First-principles data

gallium-doped ZrO₂ in the polar Pca2_1 phase, Ga on 6.25% of cation sites with compensating V_O on 1.56% of O sites, cell relaxed to zero stress, single Zr₃₀Ga₂O₆₃ SQS, lowest-energy polarization inversion path found with no imposed uniformity, 32 f.u. by DFT (r2SCAN) (remark: not checked against measurements) -> barrier height for polarization switching 22.1 meV per formula unit
polar orthorhombic (Pca21) Hf0.5Zr0.5O2 with Mg on 3.12% of the cation sites and compensating vacancies on 1.56% of the O sites, (111) film at -3% biaxial strain, one quasi-random Zr16Hf15MgO63 cell, uniform polarization reversal through the tetragonal structure by DFT-PBEsol (remark: not checked against measurements; the tetragonal structure is no minimum here, so the path may pass by others) -> barrier height for polarization switching 28.2 meV per formula unit, total energy change on polarization reversal with the dopant configuration frozen 14.2 meV per formula unit, ½ΔP on switching, c-axis component 53.6 μC/cm²